1. Ga2Ge2LaY (P-3m1): PBEsol lowest Γ-point phonon frequency excluding acoustic modes (imaginary reported as negative) -49.54 cm-1
2. Ba2ZrMnO6 (Fm-3m): PET-OMat-S (machine-learned potential) (remark: not the ground state) lowest Γ-point phonon frequency excluding acoustic modes (imaginary reported as negative) 123.5 cm-1
3. Cd2PbS2Te (Imm2), cell parameters taken from Cd2HgS2Te: PET-OMat-S+D3(BJ) (machine-learned potential) lowest Γ-point phonon frequency excluding acoustic modes (imaginary reported as negative) -37.63 cm-1
4. CuGaIrPd (F-43m): HSE12s lowest Γ-point phonon frequency excluding acoustic modes (imaginary reported as negative) 154.7 cm-1